Calculated properties

Task: estimate the HSE result for In_Si defect near the interface between amorphous SiO₂ and the amorphous InGaZnO₄ beneath it (5.5 Å into the amorphous SiO2 from interface 1, at a site bonded to 4 O) (remark: one site in one model; this method missed its lab check).
Answer: isotropic O-17 hyperfine coupling constant of the atom with the largest spin density, charge state 0 -49.6 MHz

Q: What does HSE give for Zn_Al defect near the interface between amorphous Al₂O₃ and the amorphous In₃GaZn₂O₈ beneath it (2.3 Å into the amorphous Al2O3 from interface 2, at a site bonded to 4 O) (remark: one site in one model; this method missed its lab check)?
A: The isotropic O-17 hyperfine coupling constant of the atom with the largest spin density, charge state 0 is -52.2 MHz.

Task: estimate the HSE result for O_i near the interfaces of ZrO₂ with a SiO₂ interlayer on Si(001) (0.2 Å into the amorphous SiO2 from interface 3, the second interface of SiO2 with ZrO2, bonded to 1 O + 2 Zr at charge 0, bonded to 2 Zr at charge -2) (remark: one site in one model; the defect moves or rebonds away from this site; its depth differs with its charge; this method missed its lab check).
Answer: isotropic O-17 hyperfine coupling constant of the atom with the largest spin density, charge state -1 -73.9 MHz

Task: estimate the HSE result for interstitial O near the interface of amorphous HfO2 on amorphous SiO2 (1.3 Å into the amorphous HfO2 from interface 1, bonded to 3 Hf at charge +1, bonded to 1 Hf + 1 Si at charge -2) (remark: one site in one model; the defect moves or rebonds away from this site; this method missed its lab check).
Answer: isotropic O-17 hyperfine coupling constant of the atom with the largest spin density, charge state +1 -44.5 MHz

Q: What does HSE give for interstitial oxygen close to the interface of o-Hf₀.₅Zr₀.₅O₂(100) with amorphous Al₂O₃ (4.4 Å into the amorphous Al2O3 from interface 1, bonded to 3 Al at charge 0, bonded to 3 Al at charge -2) (remark: one site in one model; a charge may be bound only by the small cell; its depth differs with its charge; this method missed its lab check)?
A: The isotropic O-17 hyperfine coupling constant of the atom with the largest spin density, charge state -1 is -49.5 MHz.

Task: estimate the HSE result for interstitial O near the interface of Al2O3 on GaN(0001) (2.9 Å into the amorphous Al2O3 from interface 2, the N face, (000-1), of GaN against Al2O3, bonded to 2 Al + 1 O at charge 0, bonded to 4 Al at charge -2) (remark: one site in one model; its depth differs with its charge; this method missed its lab check).
Answer: isotropic O-17 hyperfine coupling constant of the atom with the largest spin density, charge state -1 -52.5 MHz